First-principles data

La2MoMnSi2C (Cm) by r2SCAN -> mean Bader basin volume (La) 22.0 Å³, mean Bader basin volume (Mo) 17.6 Å³, mean Bader basin volume (Mn) 13.8 Å³, mean Bader basin volume (Si) 23.8 Å³, mean Bader basin volume (C) 15.1 Å³
YCuZnIn (F-43m) by r2SCAN -> mean Bader basin volume (Y) 15.4 Å³, mean Bader basin volume (Cu) 18.4 Å³, mean Bader basin volume (Zn) 18.6 Å³, mean Bader basin volume (In) 22.4 Å³
Ba2Pd3ZnSn4 (P-4m2) by r2SCAN -> mean Bader basin volume (Ba) 26.4 Å³, mean Bader basin volume (Pd) 24.3 Å³, mean Bader basin volume (Zn) 18.8 Å³, mean Bader basin volume (Sn) 25.5 Å³
ZrGa6Al (Cmmm) by r2SCAN -> mean Bader basin volume (Zr) 15.4 Å³, mean Bader basin volume (Ga) 18.6 Å³, mean Bader basin volume (Al) 13.7 Å³
BiV3O9 (C222_1) by r2SCAN -> mean Bader basin volume (Bi) 17.4 Å³, mean Bader basin volume (V) 7.7 Å³, mean Bader basin volume (O) 17.2 Å³
LaGd3V4O16 (C222) by r2SCAN -> mean Bader basin volume (La) 17.4 Å³, mean Bader basin volume (Gd) 14.1 Å³, mean Bader basin volume (V) 7.5 Å³, mean Bader basin volume (O) 15.6 Å³
Ti8CoGa2 (Immm) by r2SCAN -> mean Bader basin volume (Ti) 13.5 Å³, mean Bader basin volume (Co) 22.1 Å³, mean Bader basin volume (Ga) 23.7 Å³
BaSeS (Cccm) by r2SCAN+rVV10 -> mean Bader basin volume (Ba) 27.5 Å³, mean Bader basin volume (Se) 35.1 Å³, mean Bader basin volume (S) 29.0 Å³
Rb2PdCl2F4 (I4/mmm) by r2SCAN -> mean Bader basin volume (Rb) 26.2 Å³, mean Bader basin volume (Pd) 11.0 Å³, mean Bader basin volume (Cl) 28.0 Å³, mean Bader basin volume (F) 15.6 Å³
RuRh2Zn (P4/mmm) by r2SCAN -> mean Bader basin volume (Ru) 13.4 Å³, mean Bader basin volume (Rh) 14.8 Å³, mean Bader basin volume (Zn) 11.0 Å³
Ca6Ag2Al (Fmmm) by r2SCAN -> mean Bader basin volume (Ca) 19.7 Å³, mean Bader basin volume (Ag) 54.2 Å³, mean Bader basin volume (Al) 52.6 Å³
Bi6ZnO8(SO4)2 (C2) by r2SCAN -> mean Bader basin volume (Bi) 19.4 Å³, mean Bader basin volume (Zn) 9.9 Å³, mean Bader basin volume (S) 3.5 Å³, mean Bader basin volume (O) 14.3 Å³